NdOs2Si2 in I4/mmm, No. 139, (101)-oriented surface, terminated by a half-occupied layer of Nd, with Os beneath
functional: r2SCAN
tensile surface stress averaged over directions: 1.5 N/m

Au2Al2Sn in P63/mmc, No. 194, (10-11)-oriented surface, AlSn-terminated, with Au beneath and, on the other side, Au-terminated, with Al beneath
functional: r2SCAN
mean surface energy: 0.97 J/m²
mean tensile surface stress averaged over directions: 0.0 N/m

thorium oxide selenide (ThOSe) in P4/nmm, No. 129, interstitial hydrogen atom (H_i)
functional: r2SCAN with HSE06 band edges
zero phonon line (hole capture at charge -1): 0.95 eV
relaxation energy (hole capture at charge -1): 0.59 eV
mean phonon energy (hole capture at charge -1): 47 meV
lower bound on the Huang Rhys factor (hole capture at charge -1): 12.5
classical barrier to nonradiative capture (hole capture at charge -1): 0.05 eV

chalcopyrite BeSiAs2 in I-42d, (110) surface, ending in BeSiAs2 over BeSiAs2
functional: r2SCAN
empty surface states below conduction bottom: 0.73 eV
tensile surface stress averaged over directions: 0.7 N/m